formula; space group; theory; result
Li2Pd2Be (001) surface; #139; r²SCAN; surface energy γ 0.31 J m-2
Pd3Ge (031) surface; #62; r²SCAN; E_vac − EF 4.75 eV
Cs3Ga13As10; R-3; r²SCAN; "weighted surface energy of the Wulff shape 0.54 J m-2; percentage of total facet area from the dominant form in the equilibrium morphology 29 %; ECS flatness 1; degree of elongation of the equilibrium particle shape 1; Wulff shape sphericity Ψ 0.96; formation energy of a 5-nanometer particle -0.304 eV atom⁻¹"
La23TcO24(O2)12; #6; r²SCAN; computed energy gap 1.21 eV